| compound | space group | case | method | remark | result | observed |
|---|---|---|---|---|---|---|
| monoclinic LaPt$_{2}$PdSi$_{2}$ | C2/m | substitutional aluminum impurity at the platinum site (Al$_{Pt}$), site fraction 1/8 | PBEsol | - | substitutional energy 1.41 eV | - |
| trigonal YGaGe (11$\bar{2}$0) surface | P3m1 | 6.2 Å thick | PBEsol | - | average DOS within approximately ±0.2 eV of the Fermi level 0.597 states/eV per atom | - |
| trigonal Ni$_{2}$Ag$_{2}$In$_{5}$Bi | P3m1 | - | HISS | - | average DOS within approximately ±0.2 eV of the Fermi level 0.363 states/eV per atom | - |
| cubic Co$_{3}$Si$_{7}$ | Im$\bar{3}$m | substitutional indium impurity at the silicon site (In$_{Si}$) (4-fold site), site fraction 1/28 | r2SCAN | - | a-axis length 7.957 Å; mean dopant-site bond length (CN = 4) 2.495 Å; change in average atomic volume 1.821 % | - |
| orthorhombic BaTeSe | Imm2 | neutral barium vacancy (V$_{Ba}$) (next to 3 Se and 4 Te), relative to the pure elements, supercell of 36 atoms | HSE06 | doubtful: it includes the strain energy of another functional's geometry | defect formation enthalpy ΔH$_{f}$ 5.54 eV | - |
| trigonal NbWMoS$_{6}$ | P3m1 | substitutional tantalum impurity at the niobium site (Ta$_{Nb}$), site fraction 1/4 | r2SCAN+D3(BJ) | - | a-axis length 3.226 Å; unit-cell parameter c 18.24 Å; mean dopant-site bond length (CN = 6) 2.436 Å; change in average atomic volume 0.130 % | - |
| monoclinic Ca$_{2}$CrTaO$_{6}$ | C2/m | neutral chromium antisite on the calcium site (Cr$_{Ca}$), 40-site supercell | r2SCAN+rVV10 | not the ground state | total spin moment m$_{s}$ of the cell 16 Bohr magnetons; largest atomic spin magnetic moment 3.285 Bohr magnetons | - |
| tetragonal MgYSn$_{2}$ (100) surface | I4/mmm | 4.5 Å thick | MACE-MPA-0 (machine-learned potential) | - | surface energy 0.63 J/m² | - |
| CaMg2AsSb | P3m1 | neutral Ca-on-Mg antisite (4-fold site), 45-atom cell, from the pure elements | PBEsol | - | defect formation enthalpy ΔH$_{f}$ -0.22 eV | - |
| rhombohedral CdInAsS (11$\bar{2}$0) surface | R3m | 6.3 Å thick | HSE06 | - | calculated E$_{g}$ 1.92 eV | - |
| MgPd7As2Te2 | I4/mmm | P substituting for As, 1 in 4 | HSE06 | - | average DOS within approximately ±0.4 eV of the Fermi level 0.319 states/eV per atom | - |
| rhombohedral HfAs | R3m | substitutional tantalum impurity at the hafnium site (Ta$_{Hf}$) (site 2 of 2), site fraction 1/14 | r2SCAN+SOC | - | average DOS within approximately ±0.4 eV of the Fermi level 0.348 states/eV per atom | - |
| MgPt2In | P4/mmm | Hg substituting for In, 1 in 8 | AM05 | doubtful: it includes the strain energy of another functional's geometry | substitutional energy 0.03 eV | - |
| NiAs-type PtSn | - | substitutional tungsten impurity at the platinum site (W$_{Pt}$), site fraction 1/16 | r2SCAN | doubtful | substitutional energy 3.39 eV | - |
| tetragonal CaCu$_{6}$As$_{2}$ | P4/mmm | neutral arsenic vacancy (V$_{As}$), 36-site supercell | HSE06 | - | average DOS within approximately ±0.4 eV of the Fermi level 0.219 states/eV per atom | - |
| hexagonal GdCuGe (11$\bar{2}$0) surface | P6$_{3}$/mmc | 8.4 Å thick | PBEsol | - | work function Φ 3.82 eV | - |
| hexagonal germanium oxide | - | - | HSE06 | - | a-axis length 5.064 Å; unit-cell parameter c 5.697 Å; calculated density 4.120 g/cc; mean distance to the closest neighbouring atom 1.739 Å; shortest nearest-neighbor distance 1.739 Å | a = 4.984, c = 5.648 Å (α-quartz type), density 4.228 g/cm³ (hexagonal, α-quartz type) |
| tetragonal Li$_{2}$TlAlSe$_{4}$ | I$\bar{4}$ | neutral thallium vacancy (V$_{Tl}$), 40-site supercell | r2SCAN | - | total spin moment m$_{s}$ of the cell 1 Bohr magnetons; largest atomic spin magnetic moment 0.268 Bohr magnetons | - |
| monoclinic Ti$_{5}$TaN$_{6}$ (010) surface | C2/m | 4.5 Å thick | PBEsol | - | average DOS within approximately ±0.2 eV of the Fermi level 0.601 states/eV per atom | - |
| orthorhombic MgVO$_{3}$ | Cmcm | substitutional nickel impurity at the vanadium site (Ni$_{V}$), with 16.7% nickel | r2SCAN | - | a-axis length 5.250 Å; lattice parameter b 10.09 Å; unit-cell parameter c 5.228 Å; average distance from the dopant atom to the nearest neighboring atom 1.739 Å; change in average atomic volume -0.098 % | - |
| tetragonal Pd$_{9}$NiSn$_{2}$ | P4/mmm | - | PET-OMat-S (machine-learned potential) | not the ground state | Hill-averaged shear modulus G$_{H}$ 45.84 GPa; VRH Young's modulus 124.9 GPa; elastic modulus C$_{11}$ 188.6 GPa; elastic modulus C$_{12}$ 129.4 GPa; elastic modulus C$_{13}$ 134.4 GPa; elastic modulus C$_{33}$ 186.1 GPa | - |
| YScO2 | R-3m | Bi substituting for Sc, 1 in 7 | TM | doubtful: it includes the strain energy of another functional's geometry | substitutional energy 1.11 eV | - |
| tetragonal VPdAu (110) surface | I4mm | 5.8 Å thick | HSE06 | - | work function Φ 4.68 eV | - |
| PdNiIn2Bi | P3m1 | (11-20) surface, 6.7 Å film | HSE06 | - | calculated E$_{g}$ 0.00 eV | - |